Calculated properties

- ZrSnS₂Se₂ in P3m1: GW (G0W0 from PBE) theoretical smallest direct gap 1.913 eV
- ScCu₂InO₄ in P-3m1: PBE lowest optical phonon at the zone centre (negative if imaginary) 45.03 cm⁻¹
- Zr₂MoRu₃Si₃ in Amm2: PBEsol formation energy -0.79 eV per atom
- HfMoN₂ in P-6m2, under biaxial strain of +2% in the (0001) plane: PBE lowest optical phonon at the zone centre (negative if imaginary) 29.18 cm⁻¹
- Na2LaYO4 in C2/m, -1% uniaxial strain along [100]: PBEsol hole mass (harmonic mean over directions) 1.429 m_e, energy relative to the unstrained cell 0.414 meV/atom, uniaxial stress, positive in tension -0.901 GPa
- Ru₇Ag₃ in P-6m2: SevenNet-0 (machine-learned potential) volume 15.1 Å³ per atom
- Mg₂Cd₂HgTe₅ in R3m: PBEsol electron effective mass 0.06 electron masses
- GaAlSb₂ in R3m: GW (G0W0 from PBE) theoretical smallest direct gap 0.947 eV
- MgZn₂O₃ in P3m1, P3m1 configuration, 17% heteroatomic pairs: PBE formation energy -1.85 eV per atom
- LaFe₃Si₂ in P6/mmm, under biaxial strain of +2.4% in the (0001) plane: PBE density of states within about 0.4 eV of the Fermi level 1.020 states/eV per atom, largest spin moment on one atom 1.566 μB, mean in-plane stress, positive in tension 4.380 GPa
- CuPt-ordered InGaP₂, [0001] axis strained by +1.5%, remaining dimensions unchanged: PBEsol electron effective mass 0.07 electron masses; vs lab value: InGaP2 (partially ordered, R3m): electron mass 0.08 m_e (film, from linear shift of interface free-electron to acceptor line in GaAs/InGaP2 heterostructure, magneto-photoluminescence)
- Mn₃Co₃Sn₂ in P-4m2: PET-OMat-S (machine-learned potential) volume 14.0 Å³ per atom
- Fe₃Sn in Fm-3m: r2SCAN (remark: without LO-TO splitting) highest zone-center phonon 254 cm⁻¹
- Na₂TiCrO₆ in P4/mmm: PBEsol density of states within about 0.2 eV of the Fermi level 0.270 states/eV per atom
- Sr₂InSbN₄ in C2/m: PBEsol theoretical smallest direct gap 0.580 eV
- NbSeTe in P-6m2: PBE+D3(BJ) lowest optical phonon at the zone centre (negative if imaginary) 21.91 cm⁻¹